formula  symmetry  case  functional  remark  result
tetragonal gold(III) phosphate  I-4  -  DFT (r2SCAN)  -  calculated smallest direct gap 2.220 eV
tetragonal lead bismuth oxyiodide  I4mm  -  WC  -  onset of strong absorption (10 per μm) 2.709 eV; reflectance at 589 nm 28.95 %; refractive index at 589 nm 3.328; extinction coefficient at 589 nm 0.082; refractive index at 193 nm 1.856; extinction coefficient at 193 nm 1.768
rhombohedral ordered Ga0.75Al0.25As0.5Sb0.5  R3m  +1% uniaxial strain along [1-100]  DFT (r2SCAN)  -  volume 26 Å³/atom
trigonal SiGe4C  P3m1  at 1.5 GPa  AM05+SOC  -  density of states within about 0.2 eV of the Fermi level 0.084 states/eV per atom
tetragonal CoIrAg  I4mm  on the lattice of CoNiAg  DFT (r2SCAN)  -  calculated band gap 0.0 eV
cubic CsLuRuH6  F-43m  -  DFT (r2SCAN)  without LO-TO splitting  highest zone-center phonon 1753 cm-1
MoPt3  P4/mmm  -  hybrid DFT (HSE06)  -  volume 15 Å³/atom
trigonal CsSnTlCl6  P312  -  DFT (PBEsol)  -  electron effective mass 2.05 m_e
Sr3SnSe4  Cmmm  -  PET-OMAD-S (machine-learned potential)  -  volume 29 Å³/atom
tetragonal Na2MgH4  I4/mmm  -  WC  -  volume 12 Å³/atom
trigonal In6P2AsSb3  P3m1  -  PET-OMat-S (machine-learned potential)  -  elastic constant C44 18.98 GPa; Poisson's ratio (Hill average) 0.290; Vickers hardness (empirical estimate) 3.128 GPa; longitudinal speed of sound in a polycrystal 3.681 km/s; transverse speed of sound in a polycrystal 2.002 km/s; elastic Debye temperature 209.7 K
trigonal SnGeSi4  P3m1  -0.8% uniaxial strain along [0001]  SCAN  -  density of states within about 0.4 eV of the Fermi level 0.065 states/eV per atom